First-principles data

[PBE] In2GaAl2As5(11-20) in R3m, no. 160, film 6.3 angstroms in thickness: mean nearest-neighbour distance = 2.527 Å, geometric slab thickness excluding atomic radii = 4.957 Å, minimum nearest-neighbour distance = 2.449 Å
[PBEsol] ZnSiO3 in R32, no. 155, Al incorporated on the Si sublattice, 1-in-8 replacement: lattice parameter along the a axis = 4.919 Å, c lattice constant = 12.84 Å, mean distance between the dopant and its 6 nearest neighbours = 1.919 Å, atomic volume change ΔΩ/Ω0 = 0.663 %